Computed values

DFT-PBEsol run on Na2HfSeO6 (R-3), fixed Na2HfTeO6 cell finished: calculated E_gap = 1.20 eV
DFT-r2SCAN run on Rh-Cu compound RhCu (P4/nmm) finished: basal-plane ρλ = 8.158 10⁻¹⁶ Ω m², bulk resistivity × MFP, c direction = 10.18 10⁻¹⁶ Ω m²
WC run on Sc-Pd-Sn compound ScPdSn (F-43m), fixed ScNiSn cell finished: mean density of states in a window of roughly ±0.2 eV centred on E_F = 0.899 states/eV per atom, average band velocity magnitude at E_F = 3.447 10⁵ m/s
optB88-vdW run on Hf2ZrSe4S2 (Cm) (remark: doubtful: it includes the strain energy of another functional's geometry) finished: formation enthalpy = -1.45 eV atom⁻¹
DFT-PBEsol run on calcium copper germanide CaCuGe (P-6m2) finished: formation enthalpy = -0.47 eV atom⁻¹
PBEsol+U run on BaMnWO6 (P312), +1% uniaxial strain along [11-20] finished: net magnetic moment μ = 0.33 μB per atom
M05 run on Hg2AsI2 (P-1), at a pressure of 6 GPa finished: calculated lowest direct bandgap = 2.831 eV
DFT-HSE06 run on Ni-Al compound Ni7Al (I4/mmm), (100)-plane biaxial strain: +0.75% finished: calculated E_gap = 0.00 eV
DFT (LDA) run on Pd-In compound Pd3In (Pm-3m) finished: atomic volume = 15.3 A^3/atom
DFT-r2SCAN run on In2GaAs2Sb (P3m1), +0.8% axial strain in the [0001] direction finished: ⟨ε_⊥⟩ = -0.181 %
DFT-HSE06 run on CaF2-type cobalt disilicide, (001)-plane biaxial strain: +1% finished: calculated E_gap = 0.00 eV
rVV10 run on VSnS2Se2 (P-3m1) finished: K_0 = 39 GPa
PBE0 run on dreyerite (BVO), -0.8% axial strain in the [100] direction finished: softest optical mode frequency at q = 0 (negative if unstable) = 55.93 cm⁻¹
PET-OMat-S (machine-learned potential) run on indium gallium aluminum nitride InGa2Al2N5 (I-4m2) finished: formation enthalpy = -0.74 eV atom⁻¹
PET-OMAD-S (machine-learned potential) run on titanium niobium carbide Ti2Nb4C3 (P-3m1) finished: elastic constant C44 = 39.16 GPa, Hill-averaged Poisson ratio = 0.330, longitudinal wave velocity of the polycrystalline aggregate = 6.097 km/s, polycrystalline shear wave velocity = 3.068 km/s, elastic Debye temperature θ_D = 430.3 K
DFT-r2SCAN run on anatase TiO2 (I41/amd), -1% biaxial strain in the (100) plane finished: unit cell dimension c = 9.495 angstrom, D_calc = 3.905 g/cm³, nearest-neighbor distance averaged over all atoms = 1.927 angstrom, minimum distance from Ti to its nearest neighbors = 1.918 angstrom, distance from titanium to the furthest atom in its first coordination sphere = 1.998 angstrom, lattice strain perpendicular to the (100) planes = 0.804 %; vs measured: unstrained TiO2 (anatase, I41/amd): a = 3.78, c = 9.49 Å, density = 3.9 g/cm³ (theoretical density)
DFT-PBEsol run on MgHg3SeTe3 (R3m) finished: K_0 = 42 GPa
r2SCAN+D3(BJ) run on cesium silver selenide CsAg3Se2 (P-3m1) (remark: doubtful: it includes the strain energy of another functional's geometry) finished: formation enthalpy = -0.46 eV atom⁻¹
DFT-PBEsol run on Ti-Ta-Nb compound TiTaNb (P3m1) finished: calculated E_gap = 0.00 eV
DFT-r2SCAN run on Mo8Pd (I4/mmm) finished: atomic volume = 15.7 A^3/atom
PET-OMAD-S+D3(BJ) (machine-learned potential) run on GaAl4P5 (I-4), -0.8% biaxial strain in the (001) plane finished: atomic volume = 19.7 A^3/atom
DFT (LDA) run on Co-Sn-Pb compound Co2Sn3Pb (Fmm2) finished: softest optical mode frequency at q = 0 (negative if unstable) = 91.47 cm⁻¹
DFT-HSE06 run on platinum silver silicide Pt5AgSi (P4/mmm) finished: calculated E_gap = 0.00 eV
DFT-r2SCAN run on La-Pt-Cu-Ga compound LaPtCuGa (R3m) finished: ρ_ph(300 K) in the ab plane = 25.06 micro-ohm cm, c-axis ρ_e-ph at 300 K = 80.24 micro-ohm cm, electron-phonon mass enhancement parameter λ = 0.715, conduction-electron mean free path at 300 K = 4.474 nm